{"compound": "orthorhombic BeCd4Se3Te2", "space_group": "Imm2", "system": "3 GPa", "method": "DFT-HSE06", "lowest zone-centre optic mode frequency (negative when imaginary) [1/cm]": 24.50}
{"compound": "orthorhombic AlGa2Mn3", "space_group": "Cmmm", "method": "DFT-r2SCAN", "lowest zone-centre optic mode frequency (negative when imaginary) [1/cm]": 159.4}
{"compound": "γ-AlTi", "space_group": "P4/mmm", "system": "[001], [110] shear strain component = +3.6%", "method": "DFT-PBEsol", "lowest zone-centre optic mode frequency (negative when imaginary) [1/cm]": 262.0}
{"compound": "orthorhombic ordered SrSe0.8Te0.2", "space_group": "Immm", "system": "lattice fixed to that of Ba5Se4Te", "method": "DFT-PBEsol", "lowest zone-centre optic mode frequency (negative when imaginary) [1/cm]": 44.40, "average ε∞": 5.258, "directionally averaged long-wavelength refractive index": 2.293}
{"compound": "rhombohedral I6K2ScTl", "space_group": "R3", "method": "DFT-r2SCAN", "lowest zone-centre optic mode frequency (negative when imaginary) [1/cm]": 29.77, "average ε∞": 3.810, "directionally averaged long-wavelength refractive index": 1.952}
{"compound": "tetragonal BiIn2Sb", "space_group": "I-42d", "method": "PET-OMAD-S (machine-learned potential)", "lowest zone-centre optic mode frequency (negative when imaginary) [1/cm]": 30.03}
{"compound": "trigonal HfO8W2", "space_group": "P-3m1", "system": "under biaxial strain of +1.6% in the (0001) plane", "method": "rVV10", "remark": "doubtful: it relaxed to a cell whose proportions differ from the given one's by over 8%", "lowest zone-centre optic mode frequency (negative when imaginary) [1/cm]": 56.47}
{"compound": "BaPd2Ag4", "space_group": "I4/mmm", "method": "PET-OMAD-S (machine-learned potential)", "lowest zone-centre optic mode frequency (negative when imaginary) [1/cm]": 64.91}